PBEsol predicts that Na substituting for Rb in RbTlIn2Cl4 (P2/m) (1 in 4) has an energy of substitution of 0.32 eV.
PBEsol predicts that Mn substituting for V (site 1 of 3) in V6MoRu (P4/mmm) (1 in 24) has an energy of substitution of -0.47 eV.
PET-OMAD-S (machine-learned potential) gives the point defect Cl_S in CdMg₃S₄ (No. 215) (substitution level 1/16) an energy of substitution of 0.30 eV.
HSE06 gives the point defect Hf_La in Al₃Ag₂La (No. 191) (substitution level 1/9) (remark: doubtful) an energy of substitution of 2.50 eV.
PET-OMat-S+D3(BJ) (machine-learned potential) predicts that Mg substituting for Al in Li5AlS4 (P21/m) (1 in 4) has an energy of substitution of 0.63 eV.
r2SCAN+D3(BJ) predicts that the point defect W_Mg in antifluorite dimagnesium carbide (substitution level 1/32) (remark: doubtful: it includes the strain energy of another functional's geometry) has an energy of substitution of 3.67 eV.
LAK predicts that the point defect Sn_Cr in C15 Cr₂Nb (No. 227) (substitution level 1/16) (remark: doubtful: it includes the strain energy of another functional's geometry) has an energy of substitution of -0.15 eV.
r2SCAN predicts that the point defect Ta_Zr (next to 3 C and 3 N) in TiZr₂CN₂ (No. 156) (substitution level 1/8) has an energy of substitution of 1.14 eV.